{"formula": "a-Ti18.9Ta7.4Ba5.7Nb1.7O66.3", "xc": "r2SCAN meta-GGA", "remark": "a learned potential made the glass", "static relative permittivity εr": 22.2}
{"formula": "a-Si–Al–O–N (28.1 at.% Si, 13.8 at.% Al, 20.3 at.% O and 37.7 at.% N)", "xc": "r2SCAN meta-GGA", "remark": "a learned potential made the glass", "static relative permittivity εr": 8.65}
{"formula": "amorphous Ge19Se81", "xc": "r2SCAN meta-GGA", "remark": "a learned potential made the glass", "static relative permittivity εr": 7.71}
{"formula": "a-La19.4Ti17.2O63.4", "xc": "r2SCAN meta-GGA", "remark": "a learned potential made the glass", "static relative permittivity εr": 23.6}
{"formula": "a-Si–Mg–O–N (24.9 at.% Si, 18.8 at.% Mg, 32.1 at.% O and 24.2 at.% N)", "xc": "r2SCAN meta-GGA", "remark": "a learned potential made the glass", "static relative permittivity εr": 8.48}
{"formula": "a-Hf–Mg–Sr–O–N (25 at.% Hf, 10.4 at.% Mg, 3.1 at.% Sr, 57.9 at.% O and 3.7 at.% N)", "xc": "r2SCAN meta-GGA", "remark": "a learned potential made the glass", "static relative permittivity εr": 16.9}
{"formula": "a-Y12.2Al10.4Zr9.6Ti4.8O62.9", "xc": "r2SCAN meta-GGA", "remark": "a learned potential made the glass", "static relative permittivity εr": 19.2}
{"formula": "a-Hf14.5Al12.2La10.4O62.9", "xc": "r2SCAN meta-GGA", "remark": "a learned potential made the glass", "static relative permittivity εr": 17.1}
{"formula": "amorphous Ta62Si38 oxide", "xc": "r2SCAN meta-GGA", "remark": "a learned potential made the glass", "static relative permittivity εr": 11.1}
{"formula": "a-In30.7Sn3.7W3O62.5", "xc": "r2SCAN meta-GGA", "remark": "a learned potential made the glass", "static relative permittivity εr": 16.8}
{"formula": "a-Al26.8Y13.2O60", "xc": "r2SCAN meta-GGA", "remark": "a learned potential made the glass", "static relative permittivity εr": 12.1}
{"formula": "a-Hf–Y–O–N (30.8 at.% Hf, 8.7 at.% Y, 32.1 at.% O and 28.4 at.% N)", "xc": "r2SCAN meta-GGA", "remark": "a learned potential made the glass", "static relative permittivity εr": 21.7}
{"formula": "a-In18.9Si11.3Ga4.2Al3.4O62.3", "xc": "r2SCAN meta-GGA", "remark": "a learned potential made the glass", "static relative permittivity εr": 10.6}
{"formula": "a-GeAsSe (atomic ratio Ge:As:Se = 34:15:51)", "xc": "r2SCAN meta-GGA", "remark": "a learned potential made the glass", "static relative permittivity εr": 12.7}
{"formula": "a-Ta20.9Ti5.7Si3.3O70.1", "xc": "r2SCAN meta-GGA", "remark": "a learned potential made the glass", "static relative permittivity εr": 16.5}
{"formula": "a-Sn23.7Zn14.5O61.8", "xc": "r2SCAN meta-GGA", "remark": "a learned potential made the glass", "static relative permittivity εr": 15.5}
{"formula": "a-In22.2Mg12.3Sn6.6O58.8", "xc": "r2SCAN meta-GGA", "remark": "a learned potential made the glass", "static relative permittivity εr": 14.9}
{"formula": "a-Hf23.6Pb9.1Si3.6O63.6", "xc": "r2SCAN meta-GGA", "remark": "a learned potential made the glass", "static relative permittivity εr": 18.3}
{"formula": "a-Hf13.4Al11.9La11.9O62.7", "xc": "r2SCAN meta-GGA", "remark": "a learned potential made the glass", "static relative permittivity εr": 17.7}
{"formula": "a-La29.7Al4.7Si4.7O60.9", "xc": "r2SCAN meta-GGA", "remark": "a learned potential made the glass", "static relative permittivity εr": 21.0}
{"formula": "a-GeAsSe (atomic ratio Ge:As:Se = 19:17:64)", "xc": "r2SCAN meta-GGA", "remark": "a learned potential made the glass", "static relative permittivity εr": 8.71}
{"formula": "a-Si–Al–O–N (34.7 at.% Si, 4.7 at.% Al, 28.4 at.% O and 32.1 at.% N)", "xc": "r2SCAN meta-GGA", "remark": "a learned potential made the glass", "static relative permittivity εr": 6.65}
{"formula": "a-In15.7Sn9Hf8.2Zn4.5O62.5", "xc": "r2SCAN meta-GGA", "remark": "a learned potential made the glass", "static relative permittivity εr": 16.2}
{"formula": "a-GePSeS (atomic ratio Ge:P:Se:S = 8:7:54:31)", "xc": "r2SCAN meta-GGA", "remark": "a learned potential made the glass", "static relative permittivity εr": 7.47}